Computed values

Si6GeSn5 (Cm, no. 8); DFT (LDA) (remark: without LO-TO splitting); top zone-centre optical mode: 473 cm⁻¹
Li2SbBiO6 (R3, no. 146); AM05; calculated E_g (direct): 1.900 eV
ordered Ge0.5Si2.5N4 (Pm, no. 6), -2.4% biaxial strain parallel to (001); DFT-PBEsol; calculated E_g (direct): 4.112 eV
SnCd2Se3 (P-3m1, no. 164); DFT-PBEsol; stiffness matrix element C33: 96.70 GPa; stiffness matrix element C44: 39.70 GPa; Poisson's ratio (Hill): 0.303; longitudinal wave speed c_L in a polycrystal: 4.042 km s⁻¹; v_t (polycrystal): 2.147 km s⁻¹; Debye temperature from elastic constants: 247.4 K
Co4NbTi (F-43m, no. 216); DFT-PBEsol; density of states within about 0.2 eV of the Fermi energy: 1.484 states/eV per atom; spin polarization around the Fermi energy: -2.87 %; max. atomic spin moment m_s: 0.213 μ_B
ordered CdSe0.5Te0.5 (P3m1, no. 156), -1.5% biaxial strain parallel to (0001); PET-MAD-S 1.6 (machine-learned potential); lowest zone-centre optic mode frequency (negative when imaginary): 30.96 cm⁻¹
PbSnI6 (R3), -2.4% uniaxial strain along [11-20]; r2SCAN+D3(BJ); CBM effective mass: 0.83 m0
Bi3N5 (Imm2, no. 44); PET-OMat-S (machine-learned potential) (remark: without LO-TO splitting); top zone-centre optical mode: 557 cm⁻¹
TiTe (Fm-3m, no. 225); WC (remark: not the ground state); density of states within about 0.2 eV of the Fermi energy: 1.776 states/eV per atom; spin polarization around the Fermi energy: 58.77 %; max. atomic spin moment m_s: 0.976 μ_B
AlCuAg2 (Cm, no. 8), ordered Cm structure with 50% unlike-atom pairs; DFT (r2SCAN); density of states within about 0.4 eV of the Fermi energy: 0.251 states/eV per atom
RuNi (P4/mmm, no. 123); DFT (LDA); Debye temperature from elastic constants: 513.5 K
SnZr2HfS8 (Cm, no. 8); rev-vdW-DF2 (remark: doubtful: it includes the strain energy of another functional's geometry); formation enthalpy: -1.41 eV/atom